Relaxed structures from a DFT study of these cases:
- interstitial O in PtAl (P213)
- off-center O on Al's site in PtAl (P213)
- off-center O on Pt's site in PtAl (P213)
- O at a vacancy of Pt near Pt on Al's site in PtAl (P213)

They can include metastable forms and reference structures, such as a clean host or a free molecule. Learned potentials proposed many of the starting structures, and made any amorphous part.

A periodic cell (Al107OPt108), relaxed in r2SCAN:
216
Lattice="14.6395 0 0 0 14.6395 0 0 0 14.6395" pbc="T T T"
Pt 10.51 0.747 0.749
Pt 5.638 0.764 0.74
Al 1.659 3.247 0.724
Al 6.558 3.195 0.746
Al 11.391 3.194 0.723
Pt 0.753 0.823 0.785
Pt 0.777 5.603 0.805
Pt 5.609 5.62 0.768
Pt 10.52 5.641 0.755
Al 1.689 8.063 0.772
Al 6.554 8.065 0.774
Al 11.446 8.077 0.761
Pt 0.76 10.511 0.756
Pt 5.639 10.505 0.759
Pt 10.519 10.511 0.759
Al 1.669 12.967 0.762
Al 6.558 12.959 0.767
Al 11.438 12.955 0.76
Pt 4.06 3.153 1.573
Pt 13.786 3.187 1.566
Al 3.193 0.748 1.659
Al 8.068 0.761 1.681
Al 12.946 0.752 1.679
Pt 9.008 3.185 1.667
Al 12.986 5.625 1.672
Al 8.086 5.658 1.667
Pt 4.127 8.04 1.695
Pt 9.012 8.077 1.69
Pt 13.885 8.088 1.68
Al 3.211 10.505 1.678
Al 8.079 10.512 1.684
Al 12.962 10.525 1.682
Pt 4.121 12.944 1.674
Pt 8.998 12.952 1.685
Pt 13.888 12.962 1.684
Al 3.145 5.5 1.843
Pt 6.655 4.145 3.133
Al 0.73 1.698 3.241
Al 5.599 1.745 3.201
Al 10.499 1.674 3.2
Pt 11.453 4.108 3.183
Al 5.592 6.489 3.234
Al 10.546 6.549 3.202
Al 0.796 6.565 3.177
Pt 1.687 9.021 3.188
Pt 6.558 8.982 3.197
Pt 11.461 8.99 3.202
Al 0.753 11.438 3.202
Al 5.647 11.428 3.196
Al 10.518 11.432 3.202
Pt 1.665 13.875 3.191
Pt 6.548 13.901 3.201
Pt 11.427 13.875 3.195
O 0.982 3.43 3.759
Pt 3.225 1.469 4.105
Pt 8.049 1.696 4.132
Pt 12.918 1.661 4.121
Pt 4.023 4.058 4.125
Al 9.012 4.12 4.12
Al 13.93 4.051 4.095
Pt 13.025 6.521 4.105
Pt 3.12 6.641 4.137
Pt 8.084 6.574 4.12
Al 4.135 8.998 4.125
Al 9.005 8.995 4.118
Al 13.885 8.996 4.127
Pt 3.194 11.42 4.129
Pt 8.074 11.44 4.121
Pt 12.951 11.443 4.122
Al 4.147 13.791 4.124
Al 8.986 13.886 4.119
Al 13.871 13.881 4.125
Al 1.757 3.297 5.427
Pt 0.766 0.745 5.639
Pt 10.505 0.753 5.639
Al 6.485 3.246 5.603
Al 11.448 3.2 5.639
Pt 10.529 5.638 5.628
Al 11.46 8.068 5.633
Pt 0.754 10.522 5.643
Pt 5.644 10.522 5.644
Pt 10.516 10.512 5.635
Al 1.678 12.958 5.642
Al 6.567 12.96 5.646
Al 11.435 12.962 5.639
Pt 5.642 0.751 5.652
Pt 0.747 5.714 5.692
Pt 5.683 5.698 5.682
Al 1.682 8.109 5.669
Al 6.574 8.091 5.653
Pt 13.915 3.202 6.548
Al 3.227 5.6 6.48
Al 3.18 0.754 6.572
Al 8.079 0.774 6.564
Al 12.966 0.77 6.557
Pt 8.991 3.2 6.552
Al 12.963 5.632 6.552
Al 8.091 5.653 6.56
Pt 4.134 8.084 6.58
Pt 9.021 8.086 6.566
Pt 13.862 8.101 6.587
Al 3.205 10.523 6.573
Al 8.085 10.524 6.565
Al 12.953 10.538 6.561
Pt 4.125 12.955 6.573
Pt 9.001 12.961 6.565
Pt 13.879 12.958 6.568
Pt 4.125 3.129 6.676
Pt 1.68 4.146 8.039
Al 0.773 1.696 8.05
Al 5.66 1.675 8.092
Al 10.52 1.687 8.069
Pt 6.578 4.13 8.078
Pt 11.444 4.125 8.069
Al 0.768 6.583 8.112
Al 5.653 6.568 8.091
Al 10.528 6.565 8.074
Pt 1.689 9.013 8.093
Pt 6.57 9.016 8.09
Pt 11.449 9.013 8.079
Al 0.759 11.443 8.09
Al 5.641 11.441 8.092
Al 10.519 11.443 8.081
Pt 1.685 13.873 8.086
Pt 6.568 13.879 8.083
Pt 11.444 13.886 8.075
Pt 3.181 1.68 9.013
Pt 8.082 1.691 9.007
Pt 12.958 1.69 8.99
Al 4.112 4.133 9.006
Al 9.004 4.123 8.991
Al 13.886 4.125 8.978
Pt 3.201 6.559 8.99
Pt 8.089 6.572 9.008
Pt 12.958 6.569 8.996
Al 4.124 8.999 9.01
Al 9.004 9.003 9.003
Al 13.877 9.012 9.012
Pt 3.199 11.445 9.02
Pt 8.079 11.449 9.011
Pt 12.953 11.451 9.012
Al 4.119 13.879 9.011
Al 9.001 13.88 8.999
Al 13.881 13.884 8.996
Pt 0.755 0.76 10.501
Pt 5.638 0.756 10.52
Pt 10.513 0.756 10.504
Al 1.675 3.212 10.49
Al 6.56 3.205 10.521
Al 11.44 3.202 10.507
Pt 0.753 5.644 10.514
Pt 5.64 5.641 10.521
Pt 10.517 5.641 10.512
Al 1.688 8.079 10.528
Al 6.566 8.08 10.529
Al 11.443 8.083 10.52
Pt 0.761 10.517 10.525
Pt 5.638 10.514 10.527
Pt 10.519 10.515 10.518
Al 1.677 12.963 10.532
Al 6.558 12.957 10.53
Al 11.439 12.961 10.521
Al 3.196 0.756 11.431
Al 8.082 0.758 11.437
Al 12.959 0.755 11.414
Pt 4.121 3.195 11.432
Pt 9.006 3.2 11.438
Pt 13.882 3.199 11.423
Al 8.082 5.644 11.439
Al 12.959 5.646 11.431
Al 3.203 5.651 11.438
Pt 9.009 8.079 11.45
Pt 13.886 8.08 11.443
Al 8.082 10.519 11.446
Al 12.963 10.524 11.445
Pt 9.007 12.954 11.446
Pt 13.887 12.958 11.45
Pt 4.125 8.071 11.45
Al 3.204 10.517 11.451
Pt 4.122 12.954 11.453
Al 0.747 1.685 12.945
Al 10.512 1.672 12.942
Pt 1.681 4.13 12.919
Pt 11.441 4.123 12.943
Pt 11.439 13.882 12.949
Al 5.641 1.681 12.952
Pt 6.562 4.127 12.956
Al 0.766 6.559 12.969
Al 5.632 6.556 12.974
Al 10.526 6.561 12.959
Pt 1.691 8.997 12.964
Pt 6.563 8.998 12.966
Pt 11.448 9.003 12.956
Al 0.765 11.442 12.968
Al 5.639 11.434 12.967
Al 10.52 11.436 12.965
Pt 1.674 13.901 12.973
Pt 6.565 13.881 12.961
Pt 12.933 1.656 13.842
Al 13.877 4.138 13.844
Pt 3.186 1.674 13.856
Pt 8.079 1.682 13.874
Al 4.111 4.126 13.85
Al 8.997 4.126 13.871
Pt 3.188 6.539 13.922
Pt 8.075 6.568 13.881
Pt 12.968 6.574 13.881
Al 4.118 8.979 13.894
Al 9.001 9 13.883
Al 13.887 9 13.877
Pt 3.194 11.438 13.891
Pt 8.074 11.44 13.89
Pt 12.96 11.445 13.888
Al 4.119 13.877 13.88
Al 8.997 13.874 13.879
Al 13.879 13.891 13.89

A periodic cell (Al107OPt108), relaxed in r2SCAN:
216
Lattice="14.6395 0 0 0 14.6395 0 0 0 14.6395" pbc="T T T"
Al 6.562 3.178 0.741
Pt 5.64 5.616 0.743
Pt 10.53 5.639 0.742
Al 11.453 8.089 0.741
Pt 0.751 0.751 0.751
Pt 5.634 0.75 0.76
Pt 10.512 0.755 0.756
Al 1.674 3.202 0.756
Al 11.447 3.2 0.751
Pt 0.76 5.634 0.75
Al 1.688 8.067 0.759
Al 6.569 8.054 0.777
Pt 0.756 10.512 0.755
Pt 5.647 10.482 0.783
Pt 10.517 10.52 0.754
Al 6.554 12.948 0.775
Al 1.68 12.952 0.761
Al 11.436 12.965 0.765
Pt 4.113 3.192 1.624
Al 8.108 5.66 1.649
Al 3.202 0.756 1.674
Al 8.067 0.759 1.688
Al 12.952 0.761 1.68
Pt 9.021 3.171 1.664
Pt 13.884 3.191 1.679
Al 3.215 5.605 1.743
Al 12.967 5.636 1.667
Pt 4.138 8.054 1.677
Pt 9.033 8.11 1.653
Pt 13.878 8.082 1.674
Al 3.208 10.505 1.681
Al 8.067 10.495 1.705
Al 12.957 10.527 1.677
Pt 4.127 12.941 1.687
Pt 8.993 12.953 1.692
Pt 13.882 12.961 1.685
Pt 6.717 4.132 3.131
Al 0.756 1.674 3.202
Al 5.605 1.743 3.215
Al 10.505 1.681 3.208
Pt 1.624 4.113 3.192
Pt 11.44 4.118 3.191
Al 0.741 6.562 3.178
Al 10.57 6.564 3.17
Pt 6.528 8.882 3.247
Pt 1.664 9.021 3.171
Pt 11.438 9.013 3.189
Al 0.751 11.447 3.2
Al 5.644 11.408 3.213
Al 10.51 11.447 3.2
Pt 1.679 13.884 3.191
Pt 6.546 13.892 3.202
Pt 11.426 13.892 3.201
Al 5.578 6.386 3.25
Pt 8.171 6.596 4.04
Pt 3.192 1.624 4.113
Pt 8.054 1.677 4.138
Pt 12.941 1.687 4.127
Al 9.011 4.134 4.121
Al 13.863 4.117 4.12
Pt 12.961 6.572 4.117
Pt 3.131 6.717 4.132
Al 4.121 9.011 4.134
Al 8.993 9.015 4.123
Al 13.87 9.015 4.113
Pt 3.191 11.44 4.118
Pt 8.061 11.431 4.123
Pt 12.944 11.458 4.12
Al 4.12 13.863 4.117
Al 8.98 13.88 4.126
Al 13.87 13.888 4.118
Pt 4.228 4.228 4.228
Pt 5.616 0.743 5.64
Pt 0.75 0.76 5.634
Pt 10.482 0.783 5.647
Al 1.743 3.215 5.605
Al 11.408 3.213 5.644
Al 6.386 3.25 5.578
Pt 0.743 5.64 5.616
Pt 10.505 5.656 5.635
Al 11.439 8.095 5.633
Pt 0.742 10.53 5.639
Pt 10.514 10.533 5.636
Al 1.667 12.967 5.636
Al 6.55 12.951 5.643
Al 11.425 12.979 5.642
Al 6.542 8.021 5.708
Al 1.649 8.108 5.66
Pt 5.635 10.505 5.656
O 6.288 6.288 6.288
Al 3.25 5.578 6.386
Pt 8.882 3.247 6.528
Pt 13.892 3.202 6.546
Al 8.021 5.708 6.542
Al 3.178 0.741 6.562
Al 8.054 0.777 6.569
Al 12.948 0.775 6.554
Al 12.951 5.643 6.55
Pt 9.023 8.098 6.565
Pt 13.871 8.086 6.564
Pt 4.04 8.171 6.596
Al 8.076 10.521 6.568
Al 12.95 10.535 6.559
Al 3.17 10.57 6.564
Pt 4.117 12.961 6.572
Pt 8.99 12.962 6.564
Pt 13.872 12.967 6.562
Pt 4.132 3.131 6.717
Al 5.708 6.542 8.021
Al 5.66 1.649 8.108
Al 0.759 1.688 8.067
Al 10.495 1.705 8.067
Pt 1.677 4.138 8.054
Pt 11.431 4.123 8.061
Al 0.777 6.569 8.054
Al 10.521 6.568 8.076
Pt 1.653 9.033 8.11
Pt 6.565 9.023 8.098
Pt 11.445 9.017 8.079
Al 5.633 11.439 8.095
Al 10.516 11.449 8.08
Al 0.741 11.453 8.089
Pt 1.674 13.878 8.082
Pt 6.564 13.871 8.086
Pt 11.438 13.9 8.072
Pt 6.596 4.04 8.171
Pt 3.247 6.528 8.882
Pt 3.171 1.664 9.021
Pt 8.11 1.653 9.033
Pt 12.953 1.692 8.993
Al 4.134 4.121 9.011
Al 9.015 4.123 8.993
Al 13.88 4.126 8.98
Pt 8.098 6.565 9.023
Pt 12.962 6.564 8.99
Al 4.123 8.993 9.015
Al 9.004 9.004 9.004
Al 13.863 9.004 9.008
Pt 3.189 11.438 9.013
Pt 8.079 11.445 9.017
Pt 12.946 11.453 9.008
Al 4.113 13.87 9.015
Al 9.008 13.863 9.004
Al 13.871 13.887 8.999
Pt 5.639 0.742 10.53
Pt 0.755 0.756 10.512
Pt 10.52 0.754 10.517
Al 1.681 3.208 10.505
Al 11.447 3.2 10.51
Pt 0.783 5.647 10.482
Pt 5.656 5.635 10.505
Pt 10.533 5.636 10.514
Al 1.705 8.067 10.495
Al 6.568 8.076 10.521
Al 11.449 8.08 10.516
Pt 0.754 10.517 10.52
Pt 5.636 10.514 10.533
Pt 10.521 10.521 10.521
Al 6.559 12.95 10.535
Al 1.677 12.957 10.527
Al 11.441 12.965 10.523
Al 6.564 3.17 10.57
Al 3.2 0.751 11.447
Al 12.965 0.765 11.436
Pt 4.118 3.191 11.44
Pt 9.013 3.189 11.438
Pt 13.892 3.201 11.426
Al 3.213 5.644 11.408
Al 8.095 5.633 11.439
Al 12.979 5.642 11.425
Pt 4.123 8.061 11.431
Pt 9.017 8.079 11.445
Pt 13.9 8.072 11.438
Al 3.2 10.51 11.447
Al 8.08 10.516 11.449
Al 12.965 10.523 11.441
Pt 13.886 12.954 11.444
Al 8.089 0.741 11.453
Pt 4.12 12.944 11.458
Pt 9.008 12.946 11.453
Pt 1.687 4.127 12.941
Pt 11.458 4.12 12.944
Al 0.775 6.554 12.948
Al 10.535 6.559 12.95
Pt 11.453 9.008 12.946
Al 0.761 1.68 12.952
Al 5.636 1.667 12.967
Al 10.527 1.677 12.957
Pt 6.572 4.117 12.961
Al 5.643 6.55 12.951
Pt 1.692 8.993 12.953
Pt 6.564 8.99 12.962
Al 0.765 11.436 12.965
Al 5.642 11.425 12.979
Al 10.523 11.441 12.965
Pt 1.685 13.882 12.961
Pt 6.562 13.872 12.967
Pt 11.444 13.886 12.954
Pt 3.191 1.679 13.884
Pt 8.082 1.674 13.878
Pt 12.961 1.685 13.882
Al 4.117 4.12 13.863
Al 9.015 4.113 13.87
Al 13.888 4.118 13.87
Pt 3.202 6.546 13.892
Pt 8.086 6.564 13.871
Pt 12.967 6.562 13.872
Al 4.126 8.98 13.88
Al 9.004 9.008 13.863
Al 13.887 8.999 13.871
Pt 3.201 11.426 13.892
Pt 8.072 11.438 13.9
Pt 12.954 11.444 13.886
Al 4.118 13.87 13.888
Al 8.999 13.871 13.887
Al 13.877 13.877 13.877
